1. hexagonal ruthenium (Ru) [P63/mmc, No. 194], substrate-free layer, 1.07 nm thick, parallel to the (0001) plane, 5 atomic planes, ordered array of 7.9 O adatoms per nm² on the upper surface, at 300 K, current flow in the [1-100] direction: PBEsol on rescaled r2SCAN geometries (remark: not checked against measurements) ballistic conductance per unit width for a Fermi level shift of -0.2 eV 18.8 G₀/nm, ballistic conductance per unit width for a Fermi level shift of -0.1 eV 18.6 G₀/nm, ballistic conductance per unit width for a Fermi level shift of +0.1 eV 19.7 G₀/nm, ballistic conductance per unit width for a Fermi level shift of +0.2 eV 20.3 G₀/nm
2. tetragonal (P42/nmc) HfO2 with La on 12.5% of the cation sites, Ti on 6.25% of the cation sites and compensating vacancies on 3.12% of the O sites, stress-free, one quasi-random Hf26La4Ti2O62 cell: LDA (remark: the same calculation in r2SCAN+rVV10 missed its lab check; the polar phase is strongly distorted; the tetragonal cell is distorted, and is tetragonal only on average) energy above the polar orthorhombic phase (Pca2_1) -35.3 meV per formula unit
3. aqueous equilibrium [WO4]²⁻ + H3PO4 + H2O ⇌ [WO2(HPO4)(OH)2(H2O)]²⁻, ligand, in any protonation state: phosphate: LC-ωPBE-D3(BJ)/SMD//B3LYP-D4 with no outer waters (remark: not checked against measurements, and ωB97M-V/SMD's mean absolute error on binding constants is 8.1 log units) log K_eq at 25 °C 9.6
4. H-precovered Si0.5Ge0.5(001)-(2×1), reaction site excepted, under −2.0% epitaxial strain to match Si, reaction Si2H6(g) → SiH3* + SiH3* (dissociative adsorption; SiH3 goes to the Si atom and SiH3 to the Ge atom) at the two atoms of one dimer (bare Si and bare Ge), surface supercell of 2.36 nm²: transition-state theory on HSE06-D3(BJ)//r2SCAN+rVV10 (remark: r2SCAN+rVV10 missed its lab check on barriers; one random arrangement of the alloy) log rate (base 10, s⁻¹ per free site) with the gas at 1 Torr as the initial state, at 400 °C 1.3, log rate (base 10, s⁻¹ per free site) with the gas at 1 Torr as the initial state, at 600 °C 1.5, log rate (base 10, s⁻¹ per free site) with the gas at 1 Torr as the initial state, at 800 °C 1.7, log rate (base 10, s⁻¹ per free site) with the gas at 1 Torr as the initial state, at 1000 °C 1.8, log k (base 10, s⁻¹) referenced to the adsorbed state, T = 400 °C 6.9, log k (base 10, s⁻¹) referenced to the adsorbed state, T = 600 °C 8.1
5. tetragonal niobium trialuminide (Al3Nb) [I4/mmm, No. 139], off-center F_Al, Al 2b site, D0_22 structure: RPBE + defect scattering theory (remark: not checked against measurements; only the initial slope, as a whole at.% may add far less) orientationally averaged specific residual resistivity (dilute limit) 213 μΩ cm per at.%
6. tetragonal (P42/nmc) HfO2 with Si on 6.25% of the cation sites, clamped to the polar phase's (111) plane at +1% biaxial strain, in its own lowest orientation, one quasi-random Hf30Si2O64 cell: PBEsol (remark: the same calculation in r2SCAN+rVV10 missed its lab check; the tetragonal cell is distorted, and is tetragonal only on average) energy relative to the polar o-phase (Pca2_1) film -9.7 meV per formula unit
7. rhombohedral lanthanum aluminate [R-3c, No. 167], oxygen divacancy, minimum-energy configuration at every charge state: HSE06 (remark: rough, as the host's stress is far from linear; not checked against measurements) linear pressure coefficient of ε(+1/0) − E_VBM -6 meV/GPa, pressure coefficient of the energy separation from the (+1/0) level up to the CBM -3 meV/GPa
8. cubic molybdenum (Mo) [Im-3m, No. 229], substrate-free layer, 1.18 nm thick, parallel to the (111) plane, number of atomic layers N = 13: PBEsol on rescaled r2SCAN geometries (remark: not checked against measurements) per-atom excess energy E_exc vs. bulk (0 K) 0.547 eV/atom, excess energy per unit nominal surface area at 0 K 3.36 J/m^2
9. amorphous mixed oxide of indium, gallium and zinc in the atomic proportions 4:2:3, O atom (bonded to 2 In and 1 Zn; 3.08 Å from the defect) at an O vacancy (charge +2; the missing O was bonded to 1 In, 1 Ga and 1 Zn; nearest metals Zn at 2.1 Å, Ga at 2.4 Å, In at 2.5 Å, In at 3.0 Å and Zn at 3.0 Å): r²SCAN (remark: such values missed their lab check; a learned potential made the glass) ¹⁷O C_Q 5.39 MHz, EFG tensor asymmetry 0.21
10. anatase titanium dioxide [I41/amd, No. 141], Sn-on-Ti substitution, minimum-energy configuration at every charge state: r²SCAN (remark: the supercell may bias an open shell's anisotropy; not checked against measurements) rate of change of the formation energy with equibiaxial tensile strain in (001), charge +1, Fermi level at the top of the valence band -61 meV/%, lowest slope of formation energy vs. tensile strain among defect orientations, uniaxial stress along [100], charge +1, Fermi level at the valence band maximum -51 meV/%, maximum strain derivative of the defect formation energy over orientations, uniaxial tension along [100], charge state +1, Fermi level at the VBM 2 meV/%
11. amorphous SiO2 film surface with an areal OH density of 4.1/nm², reaction [CHO2]* + Ru(EtCp)2 → EtCp* + [CHO2]Ru(EtCp) (Ru(EtCp)2 = bis(ethylcyclopentadienyl)ruthenium) at a full inhibitor layer of HCOOH (bound by HCOOH + OH* → CHO2* + H2O; 4.1 per nm²), less one molecule per cell,, supercell area of 1.45 nm²: optB88-vdW//r2SCAN+rVV10 (remark: not checked against measurements; one patch of a glass that a learned potential made; the slab has a lower form) energy change of reaction from isolated reactants to adsorbed products 0.97 eV
12. the gas-phase reaction GaH2(SiH3) → GaH2 + SiH3: a collision-limit estimate on PBE0-D3(BJ) (remark: not checked against measurements) upper limit of log10 k∞ (k∞ in s⁻¹) at 200 °C -14.0, upper limit of log10 k∞ (k∞ in s⁻¹) at 300 °C -8.6, upper limit of log10 k∞ (k∞ in s⁻¹) at 400 °C -4.9
13. amorphous mixed oxide of indium, gallium and zinc in the atomic proportions 1:3:6, O atom (of a hydroxyl; neighbours Ga at 1.99 Å (which has 4 O), Zn at 2.03 Å (4 O), Zn at 2.15 Å (4 O); H at 0.969 Å; 0.97 Å from the defect) at interstitial H (charge +1; as a hydroxyl; nearest metals Ga at 2.4 Å, Zn at 2.4 Å, Zn at 2.6 Å, Ga at 3.2 Å and Zn at 3.4 Å): r²SCAN (remark: not checked against measurements; a learned potential made the glass; without the cell's charged background, about 0.2 eV higher per unit of positive charge; with the core hole its sign may differ) initial-state ΔBE(O 1s) vs. the O mean in the defect-free film 1.23 eV, change in the atom's initial-state O 1s binding energy on introducing the defect 1.40 eV
14. one Mo atom on free-standing monolayer 1H-WS2 with two S vacancies, one in each face and as close as they can be: RPBE on r2SCAN+rVV10 geometries (remark: not checked against measurements; assumes that the spin changes freely) trans-sheet penetration energy barrier measured from the as-landed position 3.55 eV
15. 3C-SiC:Al (F-43m, [Al] = 1.8×10²¹ cm⁻³, 3.7% of C sites), without spin-orbit coupling, periodic arrangement of neutral dopant atoms, undoped bulk r2SCAN cell dimensions: r²SCAN (remark: not checked against measurements; the valence band edge is ill-defined) computed mean energy of the second-lowest majority-spin impurity band in the gap (above the valence band edge) 1.23 eV, computed bottom of the second-lowest majority-spin impurity band in the gap (above the valence band edge) 0.92 eV, computed top of the second-lowest majority-spin impurity band in the gap (above the valence band edge) 1.54 eV, filling of the second-lowest majority-spin impurity band in the gap 99 %, share on Al of the second-lowest majority-spin impurity band in the gap 20 %, proportion of the second-lowest in-gap impurity band localised on the neighbours of Al (majority spin) 30 %
16. gas-phase dissociative ionization e⁻ + Ru(cod)(CO)3 → Ru(cod)(CO)2 + CO⁺ + 2 e⁻, cod: 1,5-cyclooctadiene: ωB97M-V//ωB97X-D3(BJ) (remark: not checked against measurements) thermochemical onset at 0 K 15.60 eV